Simulation summary

Nb2VReS8 [Imm2] by HSE06+D3(BJ) → formation enthalpy -1.11 eV/atom
TaW2SiMo2 [I4/mmm] by PET-OMat-S (machine-learned potential) → formation enthalpy -0.01 eV/atom
Pd2Ni13 [P-1] by PET-OMat-S (machine-learned potential) → formation enthalpy 0.02 eV/atom
Ag$_2$Al$_2$GeO$_6$ [C2/m] by DFT-PBEsol → formation enthalpy -1.84 eV/atom
Ba$_2$H$_3$In$_3$Sn$_3$Sr [R3] by MACE-MPA-0 (machine-learned potential) → formation enthalpy -0.44 eV/atom
AuFO [C2/m] by BEEF-vdW (remark: doubtful: it includes the strain energy of another functional's geometry) → formation enthalpy -0.27 eV/atom
S$_8$Sn$_2$TiZr [C2/m] by DFT (LDA) (remark: doubtful: it includes the strain energy of another functional's geometry) → formation enthalpy -0.95 eV/atom
Co2Pt2NiAl [C2/m] by MS-B86bl (remark: doubtful: it includes the strain energy of another functional's geometry) → formation enthalpy -0.36 eV/atom